* bare (0001) face of beta-Si3N4, C atom (bonded to N and 3 C; C-N 1.50 Å, C-C 1.53 Å) of intact adsorbed W(NtBu)2(NMe2)2, coverage 0.67 × 10¹⁴ cm⁻²: PBEsol ΔSCF on r2SCAN+rVV10 geometries (remark: its lab check passed, but had no case like this; the surface is metastable, as it has a lower form; partly dissociated, with a bond stretched by over 18%) binding energy Eb of the carbon 1s level with respect to the vacuum level of the surface without adsorbates (calibrated to one measured line) 291.54 eV
* (101) surface of α-cristobalite SiO2 with a single-silanol density of 4.9 nm⁻², C atom (in a molecule with no bond to the surface; bonded to 2 H, C and Si) of intact adsorbed Si(nPr)(OMe)3, coverage 0.61 × 10¹⁴ cm⁻²: HSE06 ΔSCF on r2SCAN+rVV10 geometries (remark: its lab check passed, but had no case like this) binding energy Eb of the carbon 1s level with respect to the vacuum level of the surface without adsorbates (calibrated to one measured line) 290.61 eV